First-principles data

* *CCHCCH₂O + *O → *CCHCCHO + *OH on Ru(10-11): rev-vdW-DF2 carbon-hydrogen distance in the activated complex (bond being broken) 1.52 Å, TS H···O distance (bond formation) 1.17 Å, imaginary frequency of the transition state (magnitude, rigid slab) 1421 cm^-1, net charge on the adsorbate at the saddle point (Bader partitioning) -1.86 e, zero-point vibrational energy correction to the forward reaction barrier -0.18 eV
* reaction Rh(hfac)* + O* → Rh(CF3C(O)CC(CF3)O)* + OH* on Rh(111), hfac: hexafluoroacetylacetonate: rev-vdW-DF2 carbon-hydrogen distance in the activated complex (bond being broken) 1.58 Å, TS H···O distance (bond formation) 1.13 Å, imaginary frequency of the transition state (magnitude, rigid slab) 970 cm^-1, net charge on the adsorbate at the saddle point (Bader partitioning) -1.15 e, zero-point vibrational energy correction to the forward reaction barrier -0.16 eV